First-principles data

DFT-r2SCAN predicts that the (102) facet of barium magnesium disilicate (Ba<sub>2</sub>MgSi<sub>2</sub>O<sub>7</sub>) (P-42<sub>1</sub>m) has a surface formation energy of 1.0 J/m2.
r2SCAN+U predicts that Ni<sub>6</sub>O<sub>7</sub> (P-1) has a ΔE<sub>f</sub> of -1.1 eV per atom.
derived from AMSET without the carriers' screening of phonons (r2SCAN's bands fitted to HSE06's, with spin-orbit coupling), and from the phonons' Boltzmann equation (r2SCAN) gives In<sub>2</sub>Ga<sub>4</sub>O<sub>9</sub> (P-3c1) a figure of merit zT at 900 K and optimal electron doping, with κ<sub>l</sub> scaled from its 300 K value of 0.086.
strained cells' levels (r2SCAN, without spin-orbit coupling) gives Cu3NbTe2Se2 (Cmm2) a hole deformation potential of 0.9 eV.
Experiment gives Pd4S (P-421c) a density of 10.27 g/cm³ (single crystal, 298 K). DFT-r2SCAN predicts that tetrapalladium sulfide (Pd<sub>4</sub>S) (P-42<sub>1</sub>c) has a crystallographic density D<sub>x</sub> of 10.20 g/cm3, an energy relative to the most stable decomposition products of -2 meV per atom, a crystal binding energy relative to isolated atoms of 4.09 eV per atom and a N(E<sub>F</sub>) of 0.49 per eV per atom.
r2SCAN+rVV10 gives the (111) surface of aluminum trichloride (AlCl3) (C2/m, No. 12) a surface formation energy of 0.2 J/m2.
DFT-PBEsol predicts that Ti<sub>4</sub>V<sub>3</sub> (R-3m) has a ΔE<sub>f</sub> of 0.1 eV per atom.
r2SCAN+U with independent particles and r2SCAN+U's gap predicts that cubic CsFeO<sub>2</sub> has an Abbe number V<sub>d</sub> of 13.9, a spread in the absorption edge across light polarizations of 0.00 eV, a high-frequency dielectric constant ε<sub>∞</sub> in the independent-particle approximation of 3.85, an α(589 nm) of 0.00 per μm and a theoretical maximum solar cell efficiency for a film 30 nm thick of 0.0 %.